DFT (r2SCAN) predicts that In<sub>4</sub>PBiSb<sub>2</sub> (R3m) has a volume of 33.5 Å³/atom.